| compound | system | functional | dTS(C–S) of the bond cleaved in the reaction [Å] | lower bound on the imaginary frequency along the reaction coordinate at the transition state [cm⁻¹] |
|---|---|---|---|---|
| Co(0001) slab carrying a complete H adlayer in the fcc hollows | reaction BuSH → SH* + C4H9* (BuSH = butanethiol), 0.84 nm² cell | r2SCAN+rVV10 | 2.41 | 226 |